Relaxed structures from a DFT study of the aqueous equilibrium [Ba(C2HO4)(H2O)7]⁺ + H2O ⇌ [Ba(C2O4)(H2O)8] + H⁺; ligand, in any protonation state: oxalate

They can include metastable forms and fragments. Learned potentials proposed many of the starting structures.

A dissolved species (1 Ba, 2 C, 17 H and 12 O atoms, charge +1, singlet), relaxed in B3LYP-D4 in a continuum of water:
32
pbc="F F F"
Ba 0.011 -0.357 -0.562
O 1.943 1.282 0.594
C 1.59 2.238 1.314
O 1.196 3.376 0.963
C 1.593 1.995 2.857
O 1.28 3.062 3.57
O 1.84 0.922 3.372
O 1.09 -1.386 1.864
O 1.232 0.307 -2.996
O -0.659 -2.551 -2.426
O -1.577 -2.641 0.237
O -1.222 0.869 1.666
O -0.392 2.424 -1.179
O -2.639 0.011 -1.422
O 1.92 -2.38 -1.277
H 1.097 3.792 2.937
H 0.55 -1.917 2.468
H 1.424 -0.642 2.407
H 1.631 -0.284 -3.652
H 1.127 1.157 -3.45
H -1.147 -2.549 -3.263
H -1.253 -2.961 -1.77
H -1.233 -3.308 0.851
H -2.504 -2.521 0.495
H -1.177 0.498 2.56
H -2.028 1.407 1.657
H -1.284 2.799 -1.156
H 0.123 2.949 -0.529
H -3.038 0.884 -1.561
H -3.074 -0.566 -2.068
H 1.306 -2.877 -1.848
H 2.272 -3.032 -0.652

A dissolved species (1 Ba, 2 C, 15 H and 11 O atoms, charge +1, singlet), relaxed in B3LYP-D4 in a continuum of water:
29
pbc="F F F"
Ba -0.015 0.166 -0.384
O 2.688 -0.827 3.534
C 1.886 -0.713 2.585
O 1.958 0.009 1.566
C 0.606 -1.608 2.697
O -0.278 -1.62 1.86
O 0.561 -2.357 3.781
O 0.972 -2.407 -1.038
O -0.496 0.125 -3.218
O -2.402 -1.319 -0.541
O -2.095 1.807 -1.569
O 2.477 0.464 -1.694
O 0.75 2.895 -0.286
O -1.363 1.343 1.814
H 1.381 -2.17 4.294
H 1.451 -2.59 -1.861
H 0.47 -3.217 -0.857
H -1.292 0.685 -3.159
H -0.765 -0.651 -3.732
H -2.612 -2.075 0.028
H -3.007 -1.397 -1.295
H -2.005 2.771 -1.633
H -3.031 1.659 -1.361
H 2.594 0.789 -2.6
H 3.277 0.745 -1.224
H 0.338 3.503 0.347
H 1.691 3.128 -0.272
H -1.752 0.781 2.503
H -1.986 2.079 1.714

A dissolved species (1 Ba, 2 C, 13 H and 10 O atoms, charge +1, singlet), relaxed in B3LYP-D4 in a continuum of water:
26
pbc="F F F"
Ba 0.115 -0.335 -0.409
O 0.977 0.668 2.014
C 0.267 1.341 2.797
O 0.561 1.844 3.9
C -1.204 1.595 2.328
O -1.928 2.313 3.162
O -1.652 1.169 1.278
O 2.823 0.328 -0.817
O 1.657 -2.61 0.116
O -1.422 -2.309 0.85
O 0.47 -1.374 -2.992
O -2.325 -0.107 -1.747
O 0.138 2.267 -1.458
H 1.349 -3.52 0.242
H 3.284 0.941 -0.223
H -2.351 -2.19 1.102
H -0.658 2.82 -1.511
H -3.136 0.281 -1.384
H 0.09 -0.99 -3.798
H 2.609 -2.685 -0.053
H 3.222 0.48 -1.687
H 1.268 -1.838 -3.29
H -2.611 -0.599 -2.532
H -1.06 -2.917 1.513
H 0.867 2.893 -1.327
H -1.351 2.537 3.928

A dissolved species (1 Ba, 2 C, 11 H and 9 O atoms, charge +1, singlet), relaxed in B3LYP-D4 in a continuum of water:
23
pbc="F F F"
Ba 0.049 -0.031 -0.672
O 1.097 0.099 1.957
C 0.314 0.307 2.868
O 0.691 0.331 4.128
C -1.213 0.562 2.637
O -1.879 0.751 3.672
O -1.587 0.546 1.44
O 2.79 -0.381 -0.86
O 0.79 2.6 -1.125
O -0.677 -2.532 0.272
O -2.287 0.794 -1.902
O 0.19 -1.65 -2.929
H -0.482 -3.399 -0.116
H -2.993 1.301 -1.471
H 1.661 2.982 -0.937
H 0.684 -1.441 -3.737
H 3.428 -0.116 -0.178
H -1.011 -2.722 1.163
H 3.316 -0.493 -1.666
H -2.449 0.893 -2.853
H 0.183 3.357 -1.149
H -0.502 -2.268 -3.213
H -0.111 0.512 4.67

A dissolved species with 12 outer waters (1 Ba, 2 C, 39 H and 23 O atoms, charge +1, singlet), relaxed in B3LYP-D4 in a continuum of water:
65
pbc="F F F"
Ba 0.319 -0.319 0.211
O 3.719 -0.812 3.694
C 2.797 -0.889 2.862
O 2.686 -0.339 1.741
C 1.6 -1.804 3.278
O 0.624 -1.981 2.57
O 1.726 -2.371 4.457
O 0.996 -2.998 -0.32
O -1.032 -0.753 -2.3
O -2.144 -1.879 -0.025
O -1.905 1.551 -0.083
O 2.591 -0.21 -1.564
O 1.275 2.356 -0.231
O -0.259 0.976 2.689
H 2.586 -2.079 4.836
H 1.446 -3.167 -1.173
H 0.272 -3.65 -0.229
H -1.427 0.09 -2.616
H -0.502 -1.098 -3.055
H -1.969 -2.835 0.126
H -2.028 -1.729 -0.986
H -2.079 1.703 -1.039
H -2.71 1.114 0.274
H 2.423 0.241 -2.433
H 3.256 0.342 -1.106
H 0.806 2.938 0.41
H 2.23 2.356 -0.007
H -1.104 0.624 3.06
H -0.433 1.916 2.478
O -1.885 -2.874 3.39
H -2.329 -3.176 2.583
H -0.965 -2.681 3.108
O 2.499 -2.713 -2.639
H 2.751 -1.853 -2.221
H 3.327 -3.142 -2.902
O 0.65 -1.589 -4.311
H 1.336 -2.123 -3.84
H 0.38 -2.11 -5.083
O -0.616 3.449 1.416
H -1.008 4.334 1.589
H -1.252 2.948 0.854
O 1.984 0.868 -3.986
H 1.393 1.594 -3.682
H 1.404 0.123 -4.249
O -1.943 1.811 -2.823
H -1.096 2.317 -2.916
H -2.58 2.215 -3.43
O -1.619 5.971 1.995
H -2.496 5.946 2.408
H -1.734 6.542 1.219
O -1.303 -4.494 0.364
H -1.232 -4.815 1.277
H -1.706 -5.224 -0.132
O -2.626 -0.166 3.567
H -2.397 -1.124 3.586
H -3.16 -0.076 2.747
O -3.836 -0.068 1.058
H -3.373 -0.848 0.662
H -4.774 -0.166 0.84
O 3.906 1.545 0.249
H 3.67 0.897 0.957
H 4.783 1.89 0.47
O 0.532 2.899 -2.784
H 0.718 3.821 -3.016
H 0.84 2.78 -1.847

A dissolved species with 12 outer waters (1 Ba, 2 C, 41 H and 24 O atoms, charge +1, singlet), relaxed in B3LYP-D4 in a continuum of water:
68
pbc="F F F"
Ba 0.441 0.06 -0.015
O 2.801 1.495 0.242
C 2.887 2.595 0.825
O 2.446 3.711 0.46
C 3.608 2.598 2.21
O 3.791 3.802 2.722
O 3.957 1.587 2.786
O 1.859 -0.398 2.539
O 1.331 -0.041 -2.728
O -0.673 -2.332 -1.355
O -0.753 -1.946 1.731
O -0.451 1.915 1.907
O 0.309 2.789 -1.096
O -2.156 0.658 -0.855
O 1.902 -2.486 -0.375
H 3.392 4.449 2.1
H 1.296 -0.055 3.271
H 2.665 0.153 2.562
H 2.191 -0.533 -2.75
H 1.489 0.852 -3.119
H -0.791 -2.186 -2.317
H -1.557 -2.521 -0.981
H -0.059 -2.589 1.985
H -1.46 -2.439 1.262
H -0.26 1.641 2.828
H -1.378 2.233 1.923
H -0.572 3.189 -0.932
H 0.966 3.295 -0.568
H -2.303 1.626 -0.943
H -2.519 0.25 -1.681
H 1.05 -2.797 -0.746
H 1.966 -2.884 0.521
O -3.087 -0.447 -3.167
H -3.635 -1.224 -2.977
H -2.253 -0.81 -3.548
O -3.743 -0.058 1.267
H -3.121 0.187 0.538
H -3.191 -0.242 2.057
O -0.639 -1.389 -3.961
H 0.139 -0.865 -3.627
H -0.364 -1.801 -4.793
O 1.472 2.574 -3.537
H 0.97 2.773 -2.707
H 0.862 2.776 -4.262
O 1.732 -3.083 2.316
H 2.17 -3.647 2.97
H 1.938 -2.146 2.558
O -2.981 -2.653 0.229
H -3.586 -3.399 0.351
H -3.455 -1.861 0.561
O -2.355 3.429 -0.687
H -2.741 3.345 0.217
H -2.961 3.988 -1.195
O 3.539 -1.6 -2.429
H 3.602 -2.292 -3.125
H 3.092 -2.034 -1.67
O -3.17 2.694 1.808
H -3.609 1.821 1.721
H -3.648 3.174 2.502
O -2.179 -0.663 3.587
H -1.621 -1.235 2.995
H -2.65 -1.274 4.174
O 0.067 0.673 4.35
H 0.176 0.957 5.269
H -0.791 0.185 4.297
O 3.707 -3.491 -4.482
H 4.076 -4.341 -4.196
H 2.825 -3.714 -4.82
